crystal	case	method	remark	E$_b$/n relative to isolated gas-phase atoms (positive = bound) [eV]
6-atom manganese cluster supported on the bare (10$\bar{1}$0) surface of wurtzite ZnO	lowest form found, unreacted with the surface	rev-vdW-DF2	the same calculation in r2SCAN+rVV10 missed its lab check; a larger cell may hold a lower, longer shape	2.53
6-atom Sn cluster on Ru(0001) covered by a full monolayer of H in fcc hollow sites	lowest form found, unreacted with the surface	GGA-PBEsol	the same calculation in r2SCAN+rVV10 missed its lab check; a larger cell may hold a lower, longer shape; rests on an intact structure that is metastable against reacting with the surface; the program warned about an electronic state	3.67
niobium cluster (n = 5) on a monolayer MoSe$_2$ support	lowest form found, unreacted with the surface	rev-vdW-DF2	the same calculation in r2SCAN+rVV10 missed its lab check; the program warned about an electronic state	4.91